Computed values

Within r²SCAN, neutral interstitial O in Al₅AsSb₄ [Imm2] (calculated in a cell of 50 atoms) is found to have a largest host-atom relaxation distance of 0.685 Å.
Within GGA-PBEsol, a Sn atom occupying a Si lattice site in ZnIn₂SiO₆ [R3̄] (substituted fraction x = 1/4) is found to have a computed maximum gap around the Fermi energy of 1.394 eV and a computed HOMO-LUMO gap of 1.394 eV.
Within r²SCAN, a Rh atom occupying a Cu lattice site in chalcopyrite CuGaS₂ [I4̄2d] (substituted fraction x = 1/8) is found to have a substitution energy E_sub of 1.73 eV.
Within r²SCAN, a neutral O vacancy (site 1 of 2) in Rb2PdPtO4 [Pm] (32-atom cell) (remark: doubtful: the average over energy may be far from the value at the Fermi level itself, and can even change the other way) is found to have a density of electronic states g(E) within roughly 0.4 eV on either side of the Fermi level of 0.702 states/eV per atom.